Compound	System	Theory	Remark	Thermodynamic threshold energy at 0 K [eV]
gas-phase electron-impact dissociative ionization e + AuCl(C2H4) → AuCl⁺ + C2H4 + 2e	-	CCSD(T)//ωB97X-D3(BJ)	not checked against measurements	12.46
the gas-phase dissociative electron attachment e⁻ + InMe(OSiMe3) → InMe + OSiMe3⁻	-	ωB97M-V//ωB97X-D3(BJ)	not checked against measurements	-0.25
gas-phase ion-pair formation e⁻ + BH2(SMe) → BH2⁺ + SMe⁻ + e⁻	-	PBE0-D3(BJ)//ωB97X-D3(BJ)	not checked against measurements	11.45
SbCl + F⁻ channel of DEA to gaseous SbFCl	-	CCSD(T)//ωB97X-D3(BJ)	not checked against measurements	1.01
appearance of Cl⁺ from gaseous ScCl3(NH3) under electron impact (co-products: ScCl2(NH3) + 2 e⁻)	-	r2SCAN-D4//ωB97X-D3(BJ)	not checked against measurements	18.37
H⁻ + BHI⁺ ion-pair channel of gas-phase BH2I under electron impact	-	ωB97M-V//ωB97X-D3(BJ)	not checked against measurements	10.92
gas-phase dissociative ionization e⁻ + nPr → CH3CH2CH⁺ (rearranged) + H + 2 e⁻	parent molecule: propyl radical	r2SCAN-D4//ωB97X-D3(BJ)	not checked against measurements	10.89
gas-phase ion-pair formation e⁻ + CH2SiMe3 → SiMe3⁺ + CH2⁻ + e⁻	parent molecule: trimethylsilylmethyl radical	B2GP-PLYP-D3(BJ)//ωB97X-D3(BJ)	not checked against measurements	9.91
gas-phase dissociative electron attachment e⁻ + ZnF(acac) → Zn(acac)⁻ + F	acac: acetylacetonato	ωB97M-V//ωB97X-D3(BJ)	not checked against measurements	3.94
gas-phase dissociative ionization e⁻ + InH(OMe)2 → In(OMe)2⁺ + H + 2 e⁻	-	ωB97M-V//ωB97X-D3(BJ)	not checked against measurements	10.35
the gas-phase dissociative electron attachment e⁻ + Fe(OH)2 → Fe(OH)⁻ + OH	-	r2SCAN-D4//ωB97X-D3(BJ)	not checked against measurements	3.33
the gas-phase ion-pair formation e⁻ + IrBr3 → IrBr2⁺ + Br⁻ + e⁻	-	B2GP-PLYP-D3(BJ)//ωB97X-D3(BJ)	not checked against measurements; a ground state's spin is unsure	8.45
gas-phase ion-pair process e⁻ + AsO2(OH) → AsO2⁺ + OH⁻ + e⁻	-	CCSD(T)//ωB97X-D3(BJ)	not checked against measurements	12.16
F⁻ + GeHCl2⁺ ion-pair channel of gas-phase GeHFCl2 under electron impact	-	CCSD(T)//ωB97X-D3(BJ)	not checked against measurements	10.18
the gas-phase ion-pair formation e⁻ + FeCl(CO)2 → Fe(CO)2⁺ + Cl⁻ + e⁻	-	CCSD(T)//ωB97X-D3(BJ)	not checked against measurements; a ground state's spin is unsure	7.12
the gas-phase ion-pair formation e⁻ + InMe2(GeH3) → InMe2⁺ + GeH3⁻ + e⁻	-	B2GP-PLYP-D3(BJ)//ωB97X-D3(BJ)	not checked against measurements	6.93
the gas-phase dissociative ionization e⁻ + RuMeCl → RuCl + CH3⁺ + 2 e⁻	-	PBE0-D3(BJ)//ωB97X-D3(BJ)	not checked against measurements; a ground state's spin is unsure	12.22
Cl⁻ + SiBr2⁺ ion-pair channel of gas-phase SiClBr2 under electron impact	-	B2GP-PLYP-D3(BJ)//ωB97X-D3(BJ)	not checked against measurements	8.50
the gas-phase dissociative ionization e⁻ + Si(SiH3) → Si + SiH3⁺ + 2 e⁻	-	PBE0-D3(BJ)//ωB97X-D3(BJ)	not checked against measurements	10.74
the gas-phase dissociative ionization e⁻ + VOF → VF + O⁺ + 2 e⁻	-	ωB97M-V//ωB97X-D3(BJ)	not checked against measurements	20.07
gas-phase dissociative electron attachment e⁻ + AlMe(iBu) → AlMe + iBu⁻	-	PBE0-D3(BJ)//ωB97X-D3(BJ)	not checked against measurements	1.87
gas-phase dissociative ionization e⁻ + GaH(NMe2) → GaH + NMe2⁺ + 2 e⁻	-	B2GP-PLYP-D3(BJ)//ωB97X-D3(BJ)	not checked against measurements; a ground state's spin is unsure; the ion is taken intact, though it has a lower isomer	10.55
gas-phase ion-pair formation e⁻ + TaCl3(OEt) → TaCl3⁻ + OEt⁺ (rearranged) + e⁻	-	B2GP-PLYP-D3(BJ)//ωB97X-D3(BJ)	not checked against measurements; a ground state's spin is unsure	9.72
gas-phase dissociative ionization e⁻ + PMe2(OSiMe3) → PMe2 + OSiMe3⁺ (rearranged) + 2 e⁻	-	PBE0-D3(BJ)//ωB97X-D3(BJ)	not checked against measurements	10.14
gas-phase dissociative ionization e⁻ + SnCl3(NMe2) → SnCl2(NMe2)⁺ + Cl + 2 e⁻	-	PBE0-D3(BJ)//ωB97X-D3(BJ)	not checked against measurements	11.20
EI fragmentation Ru(NH2)2 + e⁻ → [NH2]⁺ + Ru(NH2) + 2e⁻ (gas phase)	-	B2GP-PLYP-D3(BJ)//ωB97X-D3(BJ)	not checked against measurements; a ground state's spin is unsure	14.25
the gas-phase ion-pair formation e⁻ + SnH3(tBu) → SnH3⁻ + tBu⁺ + e⁻	-	r2SCAN-D4//ωB97X-D3(BJ)	not checked against measurements	7.10
WCl2 + S⁻ channel of DEA to gaseous WSCl2	-	PBE0-D3(BJ)//ωB97X-D3(BJ)	not checked against measurements; a ground state's spin is unsure	3.44
the gas-phase dissociative ionization e⁻ + MgCl(SH) → Mg(SH)⁺ + Cl + 2 e⁻	-	r2SCAN-D4//ωB97X-D3(BJ)	not checked against measurements	12.08
gas-phase dissociative ionization e⁻ + Hdmae → dmae + H⁺ + 2 e⁻	parent molecule: 2-dimethylaminoethanol, dmae: 2-dimethylaminoethoxyl radical	PBE0-D3(BJ)//ωB97X-D3(BJ)	-	17.81
gas-phase dissociative ionization e⁻ + TiF4(SMe2) → TiF4 + Me2S⁺ + 2 e⁻	-	PBE0-D3(BJ)//ωB97X-D3(BJ)	not checked against measurements	8.98
the gas-phase dissociative ionization e⁻ + Ni(CO)2(CNMe) → Ni(CO)2 + CNMe⁺ + 2 e⁻	CNMe: methyl isocyanide	B2GP-PLYP-D3(BJ)//ωB97X-D3(BJ)	not checked against measurements	13.20